* LiZn3 in P63/mmc: r²SCAN+D4 density of states within about 0.2 eV of the Fermi level 0.231 states/eV per atom
* intermetallic AlCu (100) in C2/m, #12, 3.8-Å-thick slab: DFT (LDA) density of states within about 0.2 eV of the Fermi level 0.512 states/eV per atom
* FeB-type TiSi (100), 9.7-Å-thick slab: rVV10 density of states within about 0.2 eV of the Fermi level 0.582 states/eV per atom
* AuGa2 in Fm-3m, (110) surface, 8.8 Å film: PBE+D3 (remark: doubtful) density of states within about 0.2 eV of the Fermi level 0.365 states/eV per atom
* MoGeSi (100) in I4mm, #107, 8.1-Å-thick slab: DFT-PBE density of states within about 0.2 eV of the Fermi level 0.631 states/eV per atom
* NaAlSi (sodium aluminum silicide), (100)-cut slab, thickness of about 8 Å, with substitution of the outermost Al by Zn: PBE+D3(BJ) (remark: doubtful) density of states within about 0.2 eV of the Fermi level 0.629 states/eV per atom
* cubic PdSe2 (001), 9.4-Å-thick slab: DFT (r2SCAN) density of states within about 0.2 eV of the Fermi level 0.393 states/eV per atom
* Nb2CN in R-3m, #166: DFT-PBE density of states within about 0.2 eV of the Fermi level 0.309 states/eV per atom, mean Fermi velocity 7.318 10⁵ m/s
* intermetallic Fe2CoNi in P4/mmm, #123: DFT (LDA) density of states within about 0.2 eV of the Fermi level 1.284 states/eV per atom, mean Fermi velocity 2.237 10⁵ m/s, spin polarisation near the Fermi level -76.21 %, largest spin moment on one atom 2.654 μB
* ZrN (zirconium nitride), (10-10)-cut slab, roughly 8 angstroms thick: DFT-PBEsol density of states within about 0.2 eV of the Fermi level 0.388 states/eV per atom
* FeB-type LaSi (010) in Pnma, #62, 5.9-Å-thick slab: DFT-PBE density of states within about 0.2 eV of the Fermi level 1.033 states/eV per atom
* Ti2HfCN2 (010) in Imm2, #44, 6.5-Å-thick slab: optB88-vdW density of states within about 0.2 eV of the Fermi level 0.316 states/eV per atom
* Ag, (0001) film, about 7 Å thick, with Cu for the outermost Ag: DFT-PBEsol density of states within about 0.2 eV of the Fermi level 0.364 states/eV per atom
* antifluorite Mg2Sn in Fm-3m, #225: revPBE density of states within about 0.2 eV of the Fermi level 0.102 states/eV per atom
* Ni2GeSi (010) in P21/m, #11, 3.4-Å-thick slab: DFT-PBE (remark: doubtful) density of states within about 0.2 eV of the Fermi level 0.319 states/eV per atom
* Ga2Al3 in C2/m, (010) surface, 10.3 Å film: DFT (r2SCAN) (remark: doubtful) density of states within about 0.2 eV of the Fermi level 0.459 states/eV per atom
* intermetallic NaTh3 (111) in Pm-3m, #221, 14.3-Å-thick slab: r²SCAN+SOC (remark: doubtful) density of states within about 0.2 eV of the Fermi level 1.333 states/eV per atom
* PdNiSi2 in P21: DFT-PBE density of states within about 0.2 eV of the Fermi level 0.320 states/eV per atom
* YCu in Pm-3m, (110) surface, 7.3 Å film: DFT-PBEsol density of states within about 0.2 eV of the Fermi level 0.873 states/eV per atom
* intermetallic La2Rh2Cd in P4/mbm, #127: DFT-PBEsol density of states within about 0.2 eV of the Fermi level 0.720 states/eV per atom
* AuS (gold sulfide) in P63mc, #186, (10-10) face, 6.6-Å-thick slab: DFT (LDA) density of states within about 0.2 eV of the Fermi level 0.847 states/eV per atom
* TiMo2VTe8 (titanium molybdenum vanadium telluride) in Pm, #6, 2D sheet, thickness of 2 layers: PBE+D3(BJ) density of states within about 0.2 eV of the Fermi level 0.515 states/eV per atom
* Ta in Im-3m, (001) surface, 21.3 Å film: AM05 density of states within about 0.2 eV of the Fermi level 1.114 states/eV per atom
* intermetallic AgAl3 (100) in C2/m, #12, 14.3-Å-thick slab: DFT-PBEsol (remark: doubtful: the k-mesh, or the interpolation on it, may be too coarse) density of states within about 0.2 eV of the Fermi level 0.405 states/eV per atom
* intermetallic FePtNi2 (110) in Pmmm, #47, 8.5-Å-thick slab: DFT-PBE density of states within about 0.2 eV of the Fermi level 1.102 states/eV per atom, spin polarisation near the Fermi level -64.74 %, largest spin moment on one atom 3.039 μB
* TaMoSe4 (tantalum molybdenum selenide) in Cm, #8, 2D sheet, 1 layer thick: DFT-PBEsol density of states within about 0.2 eV of the Fermi level 0.591 states/eV per atom
* rutile VO2 (100) in P42/mnm, #136, 6.8-Å-thick slab: DFT-PBE density of states within about 0.2 eV of the Fermi level 0.845 states/eV per atom
* CoI2 in P-3m1: rev-vdW-DF2 density of states within about 0.2 eV of the Fermi level 0.838 states/eV per atom, mean Fermi velocity 2.361 10⁵ m/s, spin polarisation near the Fermi level 97.22 %, largest spin moment on one atom 0.909 μB
* In2Te3 in R-3m, sheet, 2 layers: PBE+D4 density of states within about 0.2 eV of the Fermi level 0.370 states/eV per atom
* intermetallic MnFe2 (001) in Fmmm, #69, 5.9-Å-thick slab: DFT-PBEsol density of states within about 0.2 eV of the Fermi level 1.416 states/eV per atom, spin polarisation near the Fermi level 16.83 %, largest spin moment on one atom 2.085 μB
* body-centered cubic Nb (111), 6.7-Å-thick slab: DFT-PBE density of states within about 0.2 eV of the Fermi level 1.080 states/eV per atom
* AuBiAsBr in R3m, #160: revPBE+D3(BJ) density of states within about 0.2 eV of the Fermi level 0.130 states/eV per atom